Formula & Case & Method & Remark & Result \\
\hline
gaseous BFI⁺ & singlet, cation of: fluoroiodoboron & ωB97X-D3(BJ) & - & Hirshfeld charge on the B atom 0.49 e; Hirshfeld charge on the F atom 0.03 e; Hirshfeld charge on the I atom 0.48 e \\
gaseous BMe2(SiCl3) & name: dimethyl(trichlorosilyl)borane & ωB97X-D3(BJ) & - & Hirshfeld charge on the B atom 0.11 e; Hirshfeld charge on each methyl ligand -0.02 e; Hirshfeld charge on the trichlorosilyl ligand -0.06 e \\
gaseous BMe2(OtBu) & name: (tert-butoxy)dimethylborane & ωB97X-D3(BJ) & - & Hirshfeld charge on the B atom 0.22 e; Hirshfeld charge on each methyl ligand -0.08 e; Hirshfeld charge on the tert-butoxo ligand -0.05 e \\
gaseous BF3(py) & name: trifluoro(pyridine)boron & ωB97X-D3(BJ) & - & Hirshfeld charge on the B atom 0.23 e; Hirshfeld charge on each F atom -0.21 e; Hirshfeld charge on the pyridine ligand 0.43 e \\
gaseous BH(NMe3) & name: hydrido(trimethylamine)boron & ωB97X-D3(BJ) & a ground state's spin is unsure & Hirshfeld charge on the B atom -0.27 e; Hirshfeld charge on the lone H on the central B -0.11 e; Hirshfeld charge on the trimethylamine ligand 0.38 e \\
gaseous B(iPr)Cl2 & name: dichloro(isopropyl)borane & ωB97X-D3(BJ) & - & Hirshfeld charge on the B atom 0.17 e; Hirshfeld charge on the isopropyl ligand -0.03 e; Hirshfeld charge on each Cl atom -0.08 e \\
gaseous BH2Ph⁺ & doublet, cation of: phenylborane & ωB97X-D3(BJ) & - & Hirshfeld charge on the B atom 0.26 e; Hirshfeld charge on each lone H on the central B 0.00 e; Hirshfeld charge on the phenyl ligand 0.75 e; Hirshfeld spin population on the B atom 0.04; Hirshfeld spin population on each lone H on the central B 0.03; Hirshfeld spin population on the phenyl ligand 0.90 \\
gaseous BMeCl2 & name: dichloro(methyl)borane & ωB97X-D3(BJ) & - & Hirshfeld charge on the B atom 0.17 e; Hirshfeld charge on the methyl ligand -0.04 e; Hirshfeld charge on each Cl atom -0.07 e \\
gaseous B(AsH3)⁻ & triplet, in loosely held pieces, anion of: (arsine)boron & ωB97X-D3(BJ) & - & Hirshfeld charge on the B atom -0.52 e; Hirshfeld spin population on the B atom 1.30 \\
gaseous BCl2(OtBu) & name: (tert-butoxy)dichloroborane & ωB97X-D3(BJ) & - & Hirshfeld charge on the B atom 0.21 e; Hirshfeld charge on each Cl atom -0.08 e; Hirshfeld charge on the tert-butoxo ligand -0.02 e \\
gaseous BMe2(NEtMe) & name: (ethylmethylamino)dimethylborane & ωB97X-D3(BJ) & - & Hirshfeld charge on the B atom 0.16 e; Hirshfeld charge on each methyl ligand -0.09 e; Hirshfeld charge on the ethylmethylamido ligand 0.01 e \\
gaseous BN⁻ & doublet, anion of: boron mononitride & ωB97X-D3(BJ) & - & Hirshfeld charge on the B atom -0.30 e; Hirshfeld charge on the N atom -0.70 e; Hirshfeld spin population on the B atom 0.89; Hirshfeld spin population on the N atom 0.11 \\
gaseous BF3(py)⁺ & doublet, in loosely held pieces, cation of: trifluoro(pyridine)boron & ωB97X-D3(BJ) & - & Hirshfeld charge on the B atom 0.44 e; least positive Hirshfeld charge on one F atom -0.14 e; most positive Hirshfeld charge on one F atom -0.11 e; Hirshfeld spin population on the B atom 0.00; lowest Hirshfeld spin population on one F atom 0.00; highest Hirshfeld spin population on one F atom 0.01 \\
gaseous BHI & name: hydridoiodoboron & ωB97X-D3(BJ) & - & Hirshfeld charge on the B atom 0.04 e; Hirshfeld charge on the H atom -0.04 e; Hirshfeld charge on the I atom 0.00 e; Hirshfeld spin population on the B atom 0.77; Hirshfeld spin population on the H atom 0.07; Hirshfeld spin population on the I atom 0.16 \\
gaseous BF3(NH3) & name: amminetrifluoroboron & ωB97X-D3(BJ) & - & Hirshfeld charge on the B atom 0.24 e; Hirshfeld charge on each F atom -0.22 e; Hirshfeld charge on the ammine ligand 0.42 e \\
gaseous BMe3(AsH3) & name: (arsine)trimethylboron & ωB97X-D3(BJ) & - & Hirshfeld charge on the B atom 0.18 e; Hirshfeld charge on each methyl ligand -0.08 e; Hirshfeld charge on the arsine ligand 0.05 e \\
gaseous B(NHMe)3 & name: tris(methylamino)borane & ωB97X-D3(BJ) & - & Hirshfeld charge on the B atom 0.19 e; Hirshfeld charge on each methylamido ligand -0.06 e \\
gaseous BMe2(OH2) & name: aquadimethylboron & ωB97X-D3(BJ) & - & Hirshfeld charge on the B atom -0.03 e; Hirshfeld charge on each methyl ligand -0.14 e; Hirshfeld charge on the aqua ligand 0.31 e; Hirshfeld spin population on the B atom 0.68; Hirshfeld spin population on each methyl ligand 0.11; Hirshfeld spin population on the aqua ligand 0.09 \\
gaseous BMe2(NH3)⁺ & singlet, cation of: amminedimethylboron & ωB97X-D3(BJ) & - & Hirshfeld charge on the B atom 0.31 e; Hirshfeld charge on each methyl ligand 0.06 e; Hirshfeld charge on the ammine ligand 0.58 e \\
gaseous B(CH2Ph)Cl2⁺ & doublet, cation of: (benzyl)dichloroborane & ωB97X-D3(BJ) & - & Hirshfeld charge on the B atom 0.19 e; Hirshfeld charge on the benzyl ligand 0.81 e; least positive Hirshfeld charge on one Cl atom -0.02 e; most positive Hirshfeld charge on one Cl atom 0.01 e; Hirshfeld spin population on the B atom 0.04; Hirshfeld spin population on the benzyl ligand 0.94 \\
gaseous BMe3(PH3)⁺ & doublet, cation of: trimethyl(phosphine)boron & ωB97X-D3(BJ) & - & Hirshfeld charge on the B atom 0.11 e; least positive Hirshfeld charge on one methyl ligand 0.02 e; most positive Hirshfeld charge on one methyl ligand 0.28 e; Hirshfeld charge on the phosphine ligand 0.57 e; Hirshfeld spin population on the B atom 0.16; lowest Hirshfeld spin population on one methyl ligand 0.07 \\
gaseous BH(AsH3) & name: (arsine)hydridoboron & ωB97X-D3(BJ) & a ground state's spin is unsure; a species has a lower, rearranged form; the neutral has a lower form & Hirshfeld charge on the B atom -0.21 e; Hirshfeld charge on the lone H on the central B -0.07 e; Hirshfeld charge on the arsine ligand 0.27 e; Hirshfeld spin population on the B atom 1.39; Hirshfeld spin population on the lone H on the central B 0.09; Hirshfeld spin population on the arsine ligand 0.53 \\
gaseous B(NMe3) & name: (trimethylamine)boron & ωB97X-D3(BJ) & - & Hirshfeld charge on the B atom -0.35 e; Hirshfeld charge on the trimethylamine ligand 0.35 e; Hirshfeld spin population on the B atom 0.80; Hirshfeld spin population on the trimethylamine ligand 0.2 \\
gaseous BCl2(SMe)⁺ & doublet, cation of: dichloro(methanethiolato)borane & ωB97X-D3(BJ) & - & Hirshfeld charge on the B atom 0.18 e; Hirshfeld charge on each Cl atom 0.08 e; Hirshfeld charge on the methanethiolato ligand 0.65 e; Hirshfeld spin population on the B atom 0.02; Hirshfeld spin population on each Cl atom 0.03; Hirshfeld spin population on the methanethiolato ligand 0.91 \\